First-principles data

We ran PBEsol on rescaled RPBE geometries on B at a vacancy trap site in nickel (Ni) (space group Fm-3m) (ferromagnetic, vacancies in equilibrium, under 1 bar each of B2H6 and H2, if no compound forms) (remark: not checked against measurements; beyond the dilute limit, so only a formal value) and found that its common logarithm of the equilibrium B-to-host atom ratio in solid solution at 100 °C is 1.4, its common logarithm of the equilibrium B-to-host atom ratio in solid solution at 400 °C is 3.9 and its common logarithm of the equilibrium B-to-host atom ratio in solid solution at 800 °C is 5.2.
We ran RPBE on rescaled r2SCAN geometries on B at a vacancy trap site in niobium (Nb) (space group Im-3m) (vacancies in equilibrium, under 1 bar each of B2H6 and H2, if no compound forms) (remark: not checked against measurements) and found that its common logarithm of the equilibrium B-to-host atom ratio in solid solution at 100 °C is -11.2 and its common logarithm of the equilibrium B-to-host atom ratio in solid solution at 400 °C is -2.8.